rhombohedral Ac6TeO12 [R-3] was studied in r2SCAN, where its effective mass of electrons equals 0.59 mₑ. Within r2SCAN, orthorhombic BaY3F11 [Pmma] is found to have an effective mass of electrons of 0.69 mₑ. Within r2SCAN+rVV10, tetragonal Ra2H2Po [I4/mmm] is found to have an effective mass of electrons of 0.35 mₑ. rhombohedral AuIrS2 [R-3m] was studied in r2SCAN, where its effective mass of electrons equals 0.40 mₑ.